Calculated properties

r²SCAN-D4/SMD//B3LYP-D4 predicts that the breaking of the Si-Sn bond in a cluster model of SiGeSn, SiH2(OH)-SnH3, on reaction with F⁻ in the aqueous phase (1 M etchant, 3 more waters treated explicitly, associative channel) (remark: this method missed its lab check; rough, as its top isn't a saddle) has a ΔG‡ at 25 °C (maximum rise in G from the reactants or any prior minimum) of 34.4 kJ/mol and a base-10 logarithm of the per-bond Eyring rate in s⁻¹ at 25 °C and an etchant concentration of 1 mol L⁻¹ of 6.8.